Computed values

PBE+D3(BJ) run on AgGaO₂ (P4/mmm) finished: formation energy = -0.69 eV per atom
DFT-PBE run on CrFeO₃ (R3̄) finished: formation energy = -1.64 eV per atom
hybrid DFT (HSE06) run on MoSSe, atomically thin sheet, strained -1% along both in-plane axes finished: calculated smallest direct gap = 2.172 eV
SevenNet-0 (machine-learned potential) run on L10 CoNi (P4/mmm), at 15 GPa (remark: without LO-TO splitting) finished: highest zone-center phonon frequency = 332 cm⁻¹
DFT-PBE run on Pb₂HfTiO₆ (Amm2) (remark: doubtful) finished: volume = 13.9 Å³ per atom
DFT-PBEsol run on B20 MnSi (P2₁3), uniaxially strained by +2.4% along [110] finished: net magnetic moment = 0.47 μB per atom [experimental value: unstrained MnSi (P213): saturation moment per atom = 0.2 μB (magnetization measurement)]
DFT-PBEsol run on SnSi₁₁ (R3), +4.5% equibiaxial strain in (0001) (remark: doubtful: the gap is so narrow that the bands may be crossed or inverted) finished: calculated smallest direct gap = 0.150 eV
optB86b-vdW run on NaScHf₂O₆ (I4̄2m), under 4 GPa finished: calculated smallest direct gap = 3.228 eV
PET-OMAD-S (machine-learned potential) run on TiMoN2 (P-3m1) finished: elastic constant C44 = 208.6 GPa, Poisson's ratio (Hill average) = 0.246, longitudinal speed of sound in a polycrystal = 8.640 km/s, transverse speed of sound in a polycrystal = 5.017 km/s, elastic Debye temperature = 779.4 K
DFT-PBEsol run on Y2TaNbO8 (P2), at 4 GPa finished: calculated smallest direct gap = 3.835 eV
MACE-MPA-0 (machine-learned potential) run on Co₂Cu (P4/mmm) (remark: without LO-TO splitting) finished: highest zone-center phonon frequency = 311 cm⁻¹
DFT-PBEsol run on TaNbO₅ (P2₁/m), under 8 GPa finished: lattice constant a = 3.855 Å, lattice constant b = 3.783 Å, lattice constant c = 12.78 Å, density = 6.304 g/cm³, mean distance to the nearest neighbour = 1.872 Å
DFT (r2SCAN) run on MgCuP (Pnma) finished: volume = 14.6 Å³ per atom
DFT-PBEsol run on TiN, at the lattice parameters of ZrN finished: bulk modulus = 88 GPa [experimental value: unstrained TiN (cubic, Fm-3m): bulk modulus = 325 GPa]
DFT-PBEsol run on VMnFe₄ (P6̄m2), +3% equibiaxial strain in (0001) (remark: doubtful: the average over energy may be far from the value at the Fermi level itself, and can even change the other way) finished: density of states within about 0.4 eV of the Fermi level = 1.329 states/eV per atom, spin polarisation near the Fermi level = -1.30 %
PET-OMAD-S (machine-learned potential) run on Hf3Ti5N8 (Pmmm) finished: formation energy = -1.93 eV per atom
DFT (LDA) run on SnGe2Te3 (Cm) finished: volume = 27.7 Å³ per atom
PBE+D3(BJ) run on MoSTe (P6₃mc) finished: formation energy = -0.60 eV per atom
SevenNet-l3i5+D3(BJ) (machine-learned potential) run on HfSSe (P2₁/m), uniaxially strained by -0.8% along [001] finished: volume = 23.0 Å³ per atom
DFT-PBE run on ordered PbTe₀.₅S₀.₅ (R3̄m), +3% equibiaxial strain in (0001), other strain components zero finished: calculated smallest direct gap = 0.779 eV
SCAN run on Sr₂PbZrO₆ (Fm3̄m), under 5 GPa finished: volume = 14.3 Å³ per atom
DFT (r2SCAN) run on CaAl₂ZrO₆ (P4/mmm) finished: formation energy = -3.22 eV per atom
rev-vdW-DF2 run on WPt₃SSe₇ (P3m1) finished: calculated band gap = 0.00 eV
DFT-PBEsol run on In2GaAlP4 (I-4), -1% biaxial strain in the (100) plane finished: mean electron effective mass = 0.17 electron masses
DFT (r2SCAN) run on SrCaHf₂O₆ (P4/mmm) (remark: doubtful: it includes the strain energy of another functional's geometry) finished: formation energy = -3.65 eV per atom
DFT (LDA) run on Ag₅NiSn₂ (Pmm2), uniaxially strained by +1% along [100] finished: density of states within about 0.2 eV of the Fermi level = 0.340 states/eV per atom, uniaxial stress, positive in tension = 1.137 GPa
PBE+D3(BJ) run on rock-salt LaP (Fm3̄m), +3% equibiaxial strain in (001) (remark: without LO-TO splitting) finished: highest zone-center phonon frequency = 207 cm⁻¹
DFT-PBEsol run on GeSb₂Te₄, atomically thin sheet finished: calculated smallest direct gap = 0.532 eV
revPBE run on fluorite TiO2 (Fm-3m) finished: calculated band gap = 1.22 eV [experimental value: TiO2 (phase not stated): band gap = 3.2 eV (pure)]
revTPSS run on In₂GaPSb₂ (I4̄m2) finished: volume = 29.8 Å³ per atom
LAK run on MgAl₂O₄ (R3m), -1.5% equibiaxial strain in (0001), other strain components zero finished: hole mass (harmonic mean over directions) = 1.728 m_e, energy relative to the unstrained cell = 7.565 meV/atom, mean in-plane stress, positive in tension = -8.293 GPa
DFT (r2SCAN) run on LiScAs2O7 (C2) (remark: doubtful) finished: hole mass (harmonic mean over directions) = 3.735 m_e